Calculated properties

formula & symmetry & system & theory & cell volume per atom [Å³/atom] \\
\hline
In3GaSbAs3 & R3m & - & PBEsol & 28.3 \\
ordered AlAs$_{0.6}$P$_{0.4}$ & R3m, rhombohedral & - & MACE-MPA-0 (machine-learned potential) & 22.2 \\
CdZnGe$_2$Bi$_4$ & I$\bar{4}$, tetragonal & -3% (001) biaxial strain & MACE-MPA-0 (machine-learned potential) & 33.5 \\
AgCu2AsSe4 & I-42m & - & HSE06 & 23.0 \\
CsSbCl$_6$ & R$\bar{3}$, rhombohedral & +2.4% (0001) biaxial strain & LDA & 27.7 \\
Al$_4$In$_2$Se$_3$S$_3$ & Cm, monoclinic & - & r2SCAN+D3(BJ) & 25.1 \\
SnRbH & Ama2, orthorhombic & - & PBEsol & 29.5 \\
ScO$_2$ & P$\bar{1}$, triclinic & +2% axial strain in the [001] direction & r2SCAN+D3(BJ) & 10.9 \\
Tl$_3$TeBr & C2/m, monoclinic & -3% (100) biaxial strain & PBEsol & 33.9 \\
Zn$_3$Hg$_2$MgS$_6$ & P3m1, trigonal & - & PBEsol & 21.7 \\
BiNaS$_2$ & R$\bar{3}$m, rhombohedral & - & LDA+U & 22.7 \\
AgRuO$_3$ & Pmmm, orthorhombic & - & r2SCAN+rVV10 & 11.8 \\
ZnAgKSeS & P$\bar{1}$, triclinic & - & optB88-vdW & 25.8 \\
TiRhAl2 & P4mm & - & AM05 & 14.6 \\
ordered WSi$_{0.5}$Ge$_{1.5}$ & Amm2, orthorhombic & - & HSE06 & 14.5 \\
stannite CdCu$_2$GeTe$_4$ & - & at 1 GPa & PBEsol & 27.4 \\